Simulation summary

Hg3In3As2PSe3 in Cm, No. 8, (010)-plane biaxial strain: +1.5%
functional: PET-MAD-S 1.6 (machine-learned potential)
remark: without LO-TO splitting
top zone-centre optical mode: 305 cm^-1

V3Cr in Immm
functional: HSE
minimum optical phonon frequency ω_min at the Γ point (imaginary modes negative): 230.3 cm^-1

Ba2Sr2P2O in I4/mmm, +2% biaxial strain in the (001) plane, other dimensions held
functional: HSE
minimum optical phonon frequency ω_min at the Γ point (imaginary modes negative): 46.43 cm^-1

TiNbNi2Zn2 in P-3m1, No. 164, under an applied pressure of 5 GPa
functional: r²SCAN
average DOS within approximately ±0.2 eV of the Fermi level: 0.400 states/eV per atom

VCr3W2 in Amm2, No. 38
functional: HSE
average DOS within approximately ±0.4 eV of the Fermi level: 0.378 states/eV per atom
Voigt–Reuss–Hill shear modulus: 117.3 GPa
isotropic Young's modulus in the Voigt–Reuss–Hill (VRH) scheme: 309.8 GPa
highest zone-center phonon frequency of the computed cell: 393.1 cm^-1
mixing energy relative to V2W and Cr2W in the I4/mmm structure: -50.77 meV/atom
polycrystalline Poisson's ratio ν (Hill average): 0.321

RuCu8 in I4/mmm, No. 139
functional: GGA-PBEsol
volume per atom: 11.6 Å³/atom

CrMn2Pd in Fm-3m, No. 225
functional: GGA-PBEsol
remark: doubtful
E_f: 0.13 eV per atom

Na2Li2SSe in P4mm, No. 99
functional: WC
volume per atom: 18.8 Å³/atom

Co2AlSi2 in P-3m1, No. 164, (10-10)-plane biaxial strain: +0.75%
functional: HSE
minimum optical phonon frequency ω_min at the Γ point (imaginary modes negative): 226.5 cm^-1

Na2NiZnO4 in P2/m, No. 10, uniaxially strained by +1.2% along [100]
functional: GGA-PBEsol
volume per atom: 10.2 Å³/atom

SrBe2PAs in I4mm
functional: SevenNet-0 (machine-learned potential)
Voigt–Reuss–Hill shear modulus: 24.32 GPa
isotropic Young's modulus in the Voigt–Reuss–Hill (VRH) scheme: 65.05 GPa
elastic modulus C11: 130.8 GPa
elastic modulus C12: 43.25 GPa
elastic modulus C13: 49.26 GPa
elastic modulus C33: 75.09 GPa

TiNb3Ru in R3m
functional: WC
average DOS within approximately ±0.4 eV of the Fermi level: 0.932 states/eV per atom

SnS in Pnma, No. 62, uniaxially strained by +1.2% along [001]
functional: RS-DDH
computed E_g: 0.81 eV
experiment: unstrained SnS (Pnma): band gap = 1.1 eV

TaRhRuCu in F-43m, No. 216
functional: r²SCAN+rVV10
average DOS within approximately ±0.2 eV of the Fermi level: 1.047 states/eV per atom
avg. Fermi velocity v_F: 2.770 10⁵ m/s

ordered Cd0.75Zn0.25Se in R3m, No. 160, lattice fixed to that of Cd3ZnS4
functional: r²SCAN
remark: without LO-TO splitting
top zone-centre optical mode: 263 cm^-1

monoclinic WP2
functional: r²SCAN
minimum first-shell distance around P: 2.190 Å
longest P bond length in the first coordination shell: 2.745 Å

ordered W0.125Mo0.875 in I4/mmm, No. 139
functional: GGA-PBEsol
elastic modulus C33: 512.9 GPa
elastic modulus C44: 109.6 GPa
polycrystalline Poisson's ratio ν (Hill average): 0.302
longitudinal acoustic velocity (polycrystalline average): 6.301 km s⁻¹
isotropic aggregate V_S: 3.355 km s⁻¹
Θ_D (elastic): 448.8 K

KLaTi2O6 in Imm2
functional: GGA-PBEsol
remark: without LO-TO splitting
top zone-centre optical mode: 804 cm^-1

Sn3Si6C in Imm2, No. 44, (001)-plane biaxial strain: +2%
functional: GGA-PBEsol
longest C bond length in the first coordination shell: 2.314 Å
strain perpendicular to the (001) plane: -1.780 %

Zr2VB4 in Immm, No. 71, (001)-plane biaxial strain: -2.4%
functional: GGA-PBEsol
remark: without LO-TO splitting
top zone-centre optical mode: 914 cm^-1

SiO2 in C222_1, No. 20, uniaxially strained by +4.5% along [001]
functional: r²SCAN+D3(BJ)
n_avg (long-wavelength limit, mean over directions): 1.458
experiment: unstrained SiO2 (amorphous, silica glass): refractive index = 1.459 (fibre)

Ca3CuAl3Sn2 in P-62m
functional: GGA-PBEsol
room-temperature resistivity: 33.9 μΩ cm

In3Ga2Al2N7 in I-4m2, No. 119
functional: vdW-DF3-opt1
volume per atom: 12.8 Å³/atom

NiAg3In2 in P2/m
functional: SevenNet-l3i5 (machine-learned potential)
Voigt–Reuss–Hill shear modulus: 15.16 GPa
isotropic Young's modulus in the Voigt–Reuss–Hill (VRH) scheme: 43.11 GPa
polycrystalline Poisson's ratio ν (Hill average): 0.422
longitudinal acoustic velocity (polycrystalline average): 3.478 km s⁻¹
isotropic aggregate V_S: 1.277 km s⁻¹
Θ_D (elastic): 164.0 K